When HfFeAs (013) [Pnma] is calculated with r²SCAN, the specific surface energy is 1.5 J/m².
We ran r²SCAN on tri-α-PbO2-type ZnTa2O6 (110) and found that its specific surface energy is 1.1 J/m².
We ran r²SCAN on the (311) surface of BaPbAlSbO6 [F-43m] and found that its specific surface energy is 1.1 J/m².
We ran r²SCAN on the (001) surface of LiAsTeO6 [P42nm] (remark: may be polar) and found that its specific surface energy is 1.1 J/m².
We ran r²SCAN on Nb35WN18 (112) [Cm] and found that its specific surface energy is 2.9 J/m².
We ran r²SCAN on V2W4B2C5 (10-10) [P-6m2] and found that its specific surface energy is 3.3 J/m².
When Na4B2O5 (111) [C2/c] is calculated with r²SCAN, the specific surface energy is 0.2 J/m².
When Lu5Pd2Cu (112) [I4/mcm] is calculated with r²SCAN, the specific surface energy is 1.2 J/m².
When Li4Cu2Zn7Al4Se16 (211) [I-42m] is calculated with r²SCAN, the specific surface energy is 0.6 J/m².
We ran r²SCAN on Ga2Ge2O7 (110) [C2/c] and found that its specific surface energy is 1.1 J/m².
When Cs2MgTiO4 (012) [Pca21] is calculated with r2SCAN+rVV10 (remark: may be polar), the specific surface energy is 0.8 J/m².
We ran r²SCAN on SrSc2O4 (410) [Pnma] and found that its specific surface energy is 1.4 J/m².